Computed values

## (101)-oriented WNb₄Si₃ surface (space group I4/mcm), thickness t = 4.5 Å
DFT-PBEsol results
work function: 4.24 eV

## (100)-oriented CoTiGeSi surface (space group Pmn2₁), thickness t = 5.7 Å
WC results
work function: 4.49 eV

## (112̄0)-oriented ordered ScP₀.₅As₀.₅ surface (space group P6₃/mmc), thickness t = 7.5 Å
DFT-PBEsol results
work function: 4.19 eV

## (110)-oriented Zn₄AuPt₃ surface (space group P4/mmm), thickness t = 6.0 Å
r²SCAN+SOC results
work function: 4.74 eV

## (100)-oriented AuBa₂ surface (space group I4/mcm), thickness t = 3.9 Å
DFT-PBEsol results
remark: doubtful
work function: 2.16 eV

## (101)-oriented ordered Ta₂Ge₀.₅Si₀.₅ surface (space group P4/mcc), thickness t = 5.9 Å
BEEF-vdW results
work function: 4.15 eV

## (101̄0)-oriented elemental iron surface (space group P6/mmm), thickness t = 7.8 Å
DFT-r2SCAN results
remark: doubtful
work function: 4.10 eV
expt.: Fe (Im-3m): work function = 4.7 eV (approximate)

## (010)-oriented GaMg₂Ge surface (space group P2₁/m), thickness t = 4.0 Å
DFT (LDA) results
work function: 4.14 eV

## (010)-oriented WTi₂ZrN₂ surface (space group Amm2), thickness t = 3.5 Å
DFT-PBEsol results
work function: 3.63 eV

## (0001)-oriented SnSb₃ surface (space group R3̄m), thickness t = 11.0 Å
DFT-r2SCAN results
work function: 4.62 eV

## (101)-oriented InCa₄Sb surface (space group P4/mmm), thickness t = 12.9 Å
DFT-PBEsol results
work function: 2.44 eV

## (010)-oriented Ni₂Ru₃Mo surface (space group Amm2), thickness t = 6.7 Å
DFT-PBEsol results
work function: 4.43 eV